Calculations on trigonal SrSn2 (P-3m1, no. 164) with SG4 yield a lowest optical phonon frequency at Γ (imaginary shown as negative) of 106.4 cm^-1.

With vdW-DF-cx, we obtain for NbRh (P4/mmm) a lowest optical phonon frequency at Γ (imaginary shown as negative) of 163.6 cm^-1.

With DFT-PBEsol, we obtain for monoclinic Ga3Al2Bi3Sb2 (C2, no. 5) a lowest optical phonon frequency at Γ (imaginary shown as negative) of 48.89 cm^-1.

Calculations on cubic Zr2MoPt (Fm-3m, no. 225) with SevenNet-l3i5 (machine-learned potential) yield a lowest optical phonon frequency at Γ (imaginary shown as negative) of 76.14 cm^-1.

Calculations on tetragonal Ti2ZrNi (P4/mmm, no. 123) with DFT-PBEsol yield a lowest optical phonon frequency at Γ (imaginary shown as negative) of 131.3 cm^-1.

Calculations on rhombohedral Nb3Mo3Pt2 (R32, no. 155) with SevenNet-l3i5 (machine-learned potential) yield a lowest optical phonon frequency at Γ (imaginary shown as negative) of 75.12 cm^-1.

Calculations on tetragonal BeZnS2 (P-4m2, no. 115) (+3% (001) biaxial strain) with DFT-PBEsol yield a lowest optical phonon frequency at Γ (imaginary shown as negative) of 147.2 cm^-1.

Calculations on rhombohedral V4Mo (R-3m, no. 166) (pressurized to 12 GPa) with PET-OMAD-S (machine-learned potential) yield a lowest optical phonon frequency at Γ (imaginary shown as negative) of 185.7 cm^-1.

Calculations on cubic FeGaGe (F-43m, no. 216) with PET-OMat-S (machine-learned potential) yield a lowest optical phonon frequency at Γ (imaginary shown as negative) of 177.6 cm^-1.

Calculations on monoclinic Ba4PI4Br (C2/m, no. 12) (+0.8% (100) biaxial strain) with DFT-r2SCAN yield a lowest optical phonon frequency at Γ (imaginary shown as negative) of 18.51 cm^-1, a mean high-frequency relative permittivity of 3.737 and a long-wavelength index of refraction (isotropic average) of 1.933.

With PET-OMat-S (machine-learned potential), we obtain for rhombohedral HgSnAsSb (R3m, no. 160) a lowest optical phonon frequency at Γ (imaginary shown as negative) of 29.26 cm^-1.

Calculations on AuCd2InS4 (I-42m) with SevenNet-0 (machine-learned potential) yield a lowest optical phonon frequency at Γ (imaginary shown as negative) of -44.11 cm^-1.

Calculations on tetragonal PrAgO (P4/nmm, no. 129) with MACE-MPA-0 (machine-learned potential) yield a lowest optical phonon frequency at Γ (imaginary shown as negative) of 43.94 cm^-1.

With DFT-HSE06, we obtain for tetragonal Co2HfGa (P4/mmm, no. 123) (-1.5% (001) biaxial strain) a lowest optical phonon frequency at Γ (imaginary shown as negative) of 107.3 cm^-1.

Calculations on hexagonal molybdenum mononitride (MoN) (P6_3/mmc, no. 194) (-2.4% (11-20) biaxial strain) with DFT-HSE06 yield a lowest optical phonon frequency at Γ (imaginary shown as negative) of 130.5 cm^-1.

With DFT-PBEsol, we obtain for monoclinic BaSr4N2Te2 (C2/m, no. 12) a lowest optical phonon frequency at Γ (imaginary shown as negative) of 52.23 cm^-1.